At the DFT-HSE06 level, Ba2NiZnAs2 in P-6m2 shows a computed E_g of 0.00 eV.